Computed values

According to DD-PBE0 on HSE06 geometries, a substitutional silicon impurity at the gallium site next to a substitutional manganese impurity at the gallium site in GaN (gallium nitride) (charge +1, spin 2, about Cs symmetry, nucleus: Ga with 4 N at 1.94 to 1.95 Å, 3.2 Å from the atom with the most spin, mean of 2 alike) (remark: the isotropic part lacks core polarization) has a ⁶⁹Ga isotropic hyperfine coupling of 17.1 MHz and a ⁶⁹Ga anisotropic hyperfine parameter b (A∥ = a + 2b) of 1.32 MHz.